r²SCAN run on hexagonal GaNbZr(10-12) slab (P63/mmc) finished: surface energy γ = 2.09 J m-2
r²SCAN run on hexagonal MgOSc2(10-11) slab (P63/mmc) finished: surface energy γ = 1.18 J m-2
r²SCAN run on cubic La3Pd12Zr(211) slab (Im-3m) finished: surface energy γ = 1.51 J m-2
PBEsol run on tetragonal AsCuHfSi(112) slab (P4/nmm) finished: surface energy γ = 1.49 J m-2
r²SCAN+rVV10 run on Sr2SiS4 (P21), (10-1) surface finished: surface energy γ = 0.43 J m-2
r²SCAN run on MgZn3Se4 (P-43m), (210) surface finished: surface energy γ = 0.61 J m-2
r²SCAN+rVV10 run on monoclinic Bi2Mg3Te(001) slab (C2/m) finished: surface energy γ = 0.36 J m-2
r²SCAN run on monoclinic C2TaTi2(11-1) slab (C2/c) finished: surface energy γ = 2.62 J m-2
r²SCAN run on cubic Fe3NW3(111) slab (Fd-3m) finished: surface energy γ = 2.54 J m-2
r²SCAN run on Pd3Pt2 (I4/mmm), (001) surface finished: surface energy γ = 1.78 J m-2
r²SCAN+rVV10 run on YGeTe4 (Cmc21), (011) surface finished: surface energy γ = 0.30 J m-2
r²SCAN run on tetragonal Fe2Ge2Th(001) slab (I4/mmm) finished: surface energy γ = 1.42 J m-2
r²SCAN+rVV10 run on Sr(SH)I (Pnma), (013) surface finished: surface energy γ = 0.32 J m-2
r²SCAN run on HfTi5C3 (C2/m), (001) surface finished: surface energy γ = 2.53 J m-2
r²SCAN run on wurtz-stannite AgCd2GaS4(110) slab finished: surface energy γ = 0.35 J m-2
r²SCAN run on orthorhombic Ga3MgPr(150) slab (Cmcm) finished: surface energy γ = 0.91 J m-2
r²SCAN+rVV10 run on orthorhombic CdMg2Se5Zn2(100) slab (Cmc21) finished: surface energy γ = 0.47 J m-2
r²SCAN run on tetragonal AuTa2(310) slab (P42/mnm) finished: surface energy γ = 2.41 J m-2
r²SCAN run on La2GdO3 (P-3m1), (0001) surface finished: surface energy γ = 0.98 J m-2
r²SCAN run on monoclinic Ga3Sc5(010) slab (C2/m) finished: surface energy γ = 1.44 J m-2
r²SCAN run on rhombohedral O13Ti8(21-34) slab (R-3) finished: surface energy γ = 0.87 J m-2
r²SCAN run on OsGa3 (P42/mnm), (111) surface (remark: may be polar) finished: surface energy γ = 1.46 J m-2
r²SCAN run on monoclinic ordered Sr0.5Ca0.5O2(111) slab (C2) finished: surface energy γ = 0.68 J m-2
r²SCAN run on orthorhombic CaCu2O2(103) slab (Pnma) (remark: perhaps lowered by a distortion) finished: surface energy γ = 0.99 J m-2